DFT results

Calculations on Ni on Si's site in diamond cubic Si (space group Fd-3m) (charge -2, spin 1, about C3v symmetry, nucleus: Si with 4 Si at 2.35 to 2.36 Å, 6.02 Å from the atom with the most spin, mean of 3 alike) with r2SCAN on HSE06 geometries (remark: the isotropic part lacks core polarization) yield an isotropic ²⁹Si hyperfine coupling a of -5.09 MHz and an axial ²⁹Si hyperfine coupling b (A∥ = a + 2b) of -0.77 MHz.
Calculations on one Mg atom on defect-free freestanding single-layer GaSe with HSE06+rVV10 on r2SCAN+rVV10 geometries (remark: not checked against measurements) yield a barrier to pass through the sheet from its deepest site of 1.92 eV.
Calculations on a surface N atom (bonded to 2 Si, and to F of the adsorbate; 2.8 Å below the adsorbate-free surface's top heavy atom) beside reacted F2 (split into F (on N) and F (on Si)) on β-Si3N4(0001) with 6.0 F and 6.0 NH per nm² (coverage 0.67 per nm²) with PBEsol ΔSCF on r2SCAN+rVV10 geometries (remark: its lab check passed, but had no case like this; other products may be lower; less sure, as electrons probably drifted into a level that the hole pulls down) yield a core-level N 1s binding energy (from the vacuum level of the adsorbate-free surface, calibrated to one measured line) of 404.71 eV and a core-level N 1s binding-energy shift (relative to the substrate's own line) of 1.91 eV.
With ωB97M-V//ωB97X-D3(BJ), we obtain for gaseous VH (name: vanadium monohydride) a V 4s share of the orbital emptied by vertical ionization of 67 %, a V 3d share of the orbital emptied by vertical ionization of 30 % and a root-mean-square radius of the orbital emptied by vertical ionization of 1.7 Å.